{"compound": "In2Si2O7", "space_group": "C2/m", "method": "HSEsol", "theoretical band-gap energy [eV]": 4.37}